DFT results

GdSi2 in P6/mmm, (10-11) surface by DFT (r2SCAN) (remark: on (10−11), next to Gd and Si) → ΔE‡_diss(H2*, r²SCAN) 1.06 eV, activation barrier Ea for dissociative adsorption of H2(g) calculated with the r2SCAN functional 0.913 eV, dissociative chemisorption energy of H2 with fragments on neighbouring sites at the r²SCAN level 0.31 eV, r2SCAN saddle-point energy for H2 dissociation 0.91 eV
Al2GeSe(110) in I-42d by DFT (r2SCAN) (remark: on (110), nearest to Al and Ge) → ΔE‡_diss(H2*, r²SCAN) 0.43 eV, activation barrier Ea for dissociative adsorption of H2(g) calculated with the r2SCAN functional 0.374 eV, r2SCAN saddle-point energy for H2 dissociation 0.37 eV
K3BiSe3(100) in P213 by DFT (r2SCAN) (remark: on (100), next to Bi, K and Se) → ΔE‡_diss(H2*, r²SCAN) 1.64 eV, activation barrier Ea for dissociative adsorption of H2(g) calculated with the r2SCAN functional 1.576 eV, dissociative chemisorption energy of H2 with fragments on neighbouring sites at the r²SCAN level 1.47 eV, r2SCAN saddle-point energy for H2 dissociation 1.58 eV
Ti8N5(001) in P-4m2 by DFT (r2SCAN) (remark: on the Ti2N side of (001), next to Ti) → ΔE‡_diss(H2*, r²SCAN) 0.41 eV, activation barrier Ea for dissociative adsorption of H2(g) calculated with the r2SCAN functional 0.07 eV, dissociative chemisorption energy of H2 with fragments on neighbouring sites at the r²SCAN level -1.63 eV, r2SCAN saddle-point energy for H2 dissociation 0.07 eV
La5SbTe4(001) in I4/mmm by DFT (r2SCAN) (remark: on the second side of (001), next to La) → ΔE‡_diss(H2*, r²SCAN) 1.01 eV, activation barrier Ea for dissociative adsorption of H2(g) calculated with the r2SCAN functional 0.874 eV, dissociative chemisorption energy of H2 with fragments on neighbouring sites at the r²SCAN level -0.07 eV, r2SCAN saddle-point energy for H2 dissociation 0.87 eV
ScNbO2(001) in P21/m by DFT (r2SCAN) (remark: on the Nb side of (001), next to Nb) → ΔE‡_diss(H2*, r²SCAN) 0.03 eV, r2SCAN saddle-point energy for H2 dissociation -0.69 eV, dissociative chemisorption energy of H2 with fragments on neighbouring sites at the r²SCAN level -1.83 eV
LaGeSi(112) in I41md by DFT (r2SCAN) (remark: on the Ge side of (112), next to La and Si) → ΔE‡_diss(H2*, r²SCAN) 0.67 eV, activation barrier Ea for dissociative adsorption of H2(g) calculated with the r2SCAN functional 0.539 eV, dissociative chemisorption energy of H2 with fragments on neighbouring sites at the r²SCAN level 0.51 eV, r2SCAN saddle-point energy for H2 dissociation 0.54 eV
Cu2GeTeS2(010) in Imm2 by DFT (r2SCAN) (remark: on (010), next to Ge and S) → ΔE‡_diss(H2*, r²SCAN) 2.17 eV, activation barrier Ea for dissociative adsorption of H2(g) calculated with the r2SCAN functional 2.081 eV, r2SCAN saddle-point energy for H2 dissociation 2.08 eV
Sc4TiN5(001) in I4/mmm by DFT (r2SCAN) (remark: on the first side of (001), next to N and Sc) → ΔE‡_diss(H2*, r²SCAN) 0.64 eV, activation barrier Ea for dissociative adsorption of H2(g) calculated with the r2SCAN functional 0.567 eV, dissociative chemisorption energy of H2 with fragments on neighbouring sites at the r²SCAN level 0.48 eV, r2SCAN saddle-point energy for H2 dissociation 0.57 eV
V3GaN(130) in Cmcm by DFT (r2SCAN) (remark: on (130), next to V) → ΔE‡_diss(H2*, r²SCAN) 0.08 eV, r2SCAN saddle-point energy for H2 dissociation -0.42 eV
ThCu4Al8(100) in I4/mmm by DFT (r2SCAN) (remark: on the ThAl4 side of (100), next to Al and Th) → ΔE‡_diss(H2*, r²SCAN) 0.68 eV, activation barrier Ea for dissociative adsorption of H2(g) calculated with the r2SCAN functional 0.503 eV, dissociative chemisorption energy of H2 with fragments on neighbouring sites at the r²SCAN level -0.07 eV, r2SCAN saddle-point energy for H2 dissociation 0.50 eV
Fe4Co(110) in I4/mmm by DFT (r2SCAN) (remark: on (110), next to Fe) → ΔE‡_diss(H2*, r²SCAN) 0.00 eV, dissociative chemisorption energy of H2 with fragments on neighbouring sites at the r²SCAN level -1.51 eV, r2SCAN saddle-point energy for H2 dissociation -0.35 eV